Calculated properties

BaHgGeSe4 (Ama2)
functional: AMSET (r2SCAN's bands fitted to HSE06's, with spin-orbit coupling)
hole mobility at p = 10¹⁹ cm⁻³ and 300 K (AMSET): 22 cm2/V·s